Computed values

Na2MgIrO4 (No. 10) was studied in HSEsol, where its average DOS within approximately ±0.4 eV of the Fermi level equals 0.014 states/eV per atom and its maximum spin magnetic moment on a single atom equals 0.563 Bohr magnetons.
Within optB86b-vdW, WNi4 (No. 12) is found to have an average DOS within approximately ±0.4 eV of the Fermi level of 1.003 states/eV per atom.
Within BEEF-vdW, YPd3AuB (P-31m) is found to have an average DOS within approximately ±0.4 eV of the Fermi level of 0.400 states/eV per atom.
A neutral vacancy on the strontium sublattice (8-fold site) in Sr3LaPd4 (No. 123) (32-site supercell) was studied in DFT-r2SCAN, where its average DOS within approximately ±0.4 eV of the Fermi level equals 0.372 states/eV per atom.
Within DFT-HSE06, NbV2Ga2 (P4/mbm) is found to have an average DOS within approximately ±0.4 eV of the Fermi level of 0.393 states/eV per atom.
Within DFT-r2SCAN, a neutral vacancy on the magnesium sublattice (site 3 of 3) in Ca6Mg5Al (No. 12) (24-site supercell) is found to have an average DOS within approximately ±0.4 eV of the Fermi level of 0.706 states/eV per atom.
Within HSE12, a neutral vacancy on the tellurium sublattice (site 3 of 3) in Hf2NbS3Te3 (No. 156) (36-site supercell) is found to have an average DOS within approximately ±0.4 eV of the Fermi level of 0.351 states/eV per atom.
Within r2SCAN+rVV10, a neutral Mo-on-Ta antisite (next to 4 Mo and 4 Ta) in Ta3Mo (Fm-3m) (32-atom cell) is found to have an average DOS within approximately ±0.4 eV of the Fermi level of 1.033 states/eV per atom.
A neutral gold antisite on the platinum site in Ca2PtAu (No. 225) (32-site supercell) was studied in DFT-HSE06, where its average DOS within approximately ±0.4 eV of the Fermi level equals 0.404 states/eV per atom.
Within HSEsol, a neutral Te vacancy (site 8 of 8) in Ti2Pd3Te8Se2 (P3m1) (45-atom cell) is found to have an average DOS within approximately ±0.4 eV of the Fermi level of 0.438 states/eV per atom.
Within HSE12+SOC, Hf2Nb2Ta3TiC8 (No. 1) is found to have an average DOS within approximately ±0.4 eV of the Fermi level of 0.232 states/eV per atom.
A neutral Nb interstitial in NbAgIn2 (P4/mmm) (32-atom cell) was studied in sX-LDA, where its average DOS within approximately ±0.4 eV of the Fermi level equals 0.338 states/eV per atom.
Within DFT-r2SCAN, a neutral Zn vacancy in SrMg2Zn2 (I4/mmm) (25-atom cell) is found to have an average DOS within approximately ±0.4 eV of the Fermi level of 0.574 states/eV per atom.
A neutral vacancy on the aluminum sublattice in Ru2PtCuAl2 (No. 65) (24-site supercell) was studied in HISS, where its average DOS within approximately ±0.4 eV of the Fermi level equals 0.484 states/eV per atom.
ZrTi2N3 (No. 164) was studied in DFT-HSE06, where its average DOS within approximately ±0.4 eV of the Fermi level equals 0.307 states/eV per atom.
UCu4Al8 (I4/mmm) was studied in DFT-PBEsol, where its average DOS within approximately ±0.4 eV of the Fermi level equals 0.697 states/eV per atom, its spin polarization P close to the Fermi level equals 49.56 % and its maximum spin magnetic moment on a single atom equals 2.164 Bohr magnetons.
A neutral aluminum antisite on the zirconium site in Zr3Ir2RhAl3 (No. 157) (27-site supercell) was studied in DFT-HSE06, where its average DOS within approximately ±0.4 eV of the Fermi level equals 0.434 states/eV per atom.
Substitutional carbon on the phosphorus site in Ca2Cu4Si3P (No. 99) (on 1 of 4 sublattice sites) was studied in DFT-r2SCAN, where its average DOS within approximately ±0.4 eV of the Fermi level equals 0.260 states/eV per atom.
A neutral Cu-on-Co antisite in CoNi4Cu3 (P2/m) (32-atom cell) was studied in DFT-PBEsol, where its average DOS within approximately ±0.4 eV of the Fermi level equals 1.228 states/eV per atom, its spin polarization P close to the Fermi level equals -42.14 %, its net spin magnetic moment per cell equals 10.61 Bohr magnetons and its maximum spin magnetic moment on a single atom equals 1.741 Bohr magnetons.
Within DFT-r2SCAN, substitutional gallium on the titanium site in TiN (on 1 of 16 sublattice sites) is found to have an average DOS within approximately ±0.4 eV of the Fermi level of 0.375 states/eV per atom.
Within MS0, ScHfPd4Pt2 (No. 115) is found to have an average DOS within approximately ±0.4 eV of the Fermi level of 0.495 states/eV per atom.
Within DFT (LDA), a neutral vacancy on the barium sublattice (next to 7 Ag) in Ba4Ag3Cu (No. 25) (32-site supercell) is found to have an average DOS within approximately ±0.4 eV of the Fermi level of 0.677 states/eV per atom.
Within DFT-r2SCAN, neutral xenon in an interstitial position in YPd6Sb4 (No. 187) (33-site supercell) is found to have an average DOS within approximately ±0.4 eV of the Fermi level of 0.382 states/eV per atom.
Within DFT-HSE06, MnIrSi2 (No. 12) is found to have an average DOS within approximately ±0.4 eV of the Fermi level of 0.109 states/eV per atom, a shear modulus (VRH average) of 85.96 GPa, an E_VRH of 233.6 GPa, a polycrystalline Poisson's ratio ν (Hill average) of 0.359, a polycrystalline longitudinal elastic wave velocity v_l of 6.029 km s⁻¹ and a transverse sound velocity v_t of the polycrystalline aggregate of 2.828 km s⁻¹.